Calculated properties

Compound; Symmetry; Functional; Bulk modulus [GPa]
Au1 La3 Si3; Imm2; GGA-PBEsol; 76
Ho1 Sb1; Fm-3m; r²SCAN; 66
Ca3 N3 Ni4 Si4; I4/mmm; r²SCAN; 132
Ag1 La1 S3 Sr1; Pnma; r²SCAN; 62
NaSb(PO4)2; C2/m; r2SCAN+rVV10; 49
Hf4 O1; Cmce; r²SCAN; 146
CrB-type NdGa; -; r2SCAN+rVV10; 61
Ca1 Ge1 Li2 O4; I-42m; r²SCAN; 93